Crystal & Theory & Result \\
\hline
Ag (001) on top of NbN (001) & r²SCAN+rVV10 & interfacial cleavage energy 1.57 J/m^2; work of adhesion (capped at twice the metal surface energy) 1.57 J/m^2; wetting angle θ 78 degrees; interfacial distance 2.42 Å \\
Si (100) contacted by Er$_{3}$Si$_{5}$, with segregated La & r²SCAN & interfacial energy 0.48 J/m^2 \\